| Compound | Case | Theory | Entropy of activation at 298 K with respect to the free reactants (singlet channel, 1 bar standard state) [J/(mol K)] | Zero-point energy correction to the activation enthalpy from separated reactants (singlet pathway) [kJ mol⁻¹] |
|---|---|---|---|---|
| the gas-phase protolysis Rh(Me-amd)(CO)2 + HCl → RhCl(CO)2 + HMe-amd | HMe-amd: N,N'-dimethylacetamidine, Me-amd: N,N'-dimethylacetamidinate | ωB97X-D3(BJ) | -159.8 | 9.2 |
| protonolysis reaction ZrF4(g) + HCOOH(g) → Zr(HCOO)F3(g) + HF(g) | - | ωB97X-D3(BJ) | -157.1 | 0.6 |